Calculated properties

According to r2SCAN ΔSCF, interstitial H next to interstitial O in InGaZnO4 [P2/m] (Ga and Zn ordered in rows, charge -1, atom: O with 2 Ga at 1.80 to 1.99 Å and 2 Zn at 2.13 to 2.20 Å, 2.3 Å from the defect) (remark: such values missed their lab check) has a ΔEB(O 1s) relative to the same site in the perfect lattice of -1.26 eV, an O 1s core-level shift with respect to the site-averaged pristine bulk value of -0.99 eV, an O 1s initial-state CLS vs. the equivalent site in defect-free bulk of -1.27 eV and a ΔEB(O 1s) due to final-state effects (vs. the same site in the pristine host) of 0.01 eV. At the ωB97M(2)//PBE0-D3(BJ) level, the gas-phase reaction Zr(OMe)4 + H2O → Zr(OH)(OMe)3 + MeOH (remark: not checked against measurements; the saddle lies below the separated products; the reactants first form a complex; the barrier from the reactants' complex may be much higher) shows a HTS − ΣH(separated reactants) at 298 K, one step of -5.1 kJ/mol. At the HSE06 hybrid DFT level, polar o-HfO2 with 18.8% of the cations replaced by Er and 4.69% of the O sites left vacant as compensation (stress-free, one quasi-random Hf26Er6O61 cell) (remark: the polar phase is strongly distorted; linear only in small fields) shows an average clamped static dielectric constant of 24.1, a long-axis (a) static dielectric constant, strain-clamped of 20.3, an ε22(0), electronic plus ionic, at fixed strain of 23.3 and a static relative permittivity εr along the polar c-axis at constant strain of 28.8. According to HSE06 ΔSCF on r2SCAN+rVV10 geometries, a surface Si atom (bonded to 3 Si, and to O of the adsorbate; 0.4 Å below the adsorbate-free surface's top heavy atom) beside reacted CF3COOH (split into C2F3O2 (on Si) and H (on Si)) on bare Si(100), with buckled dimers (p(2×2)) (coverage 0.85 per nm²) (remark: other products may be lower) has a BE(Si 2p3/2) relative to E_vac of the surface prior to adsorption (single-line experimental calibration) of 104.92 eV and a Si 2p3/2 core-level shift with respect to the substrate line of 0.63 eV.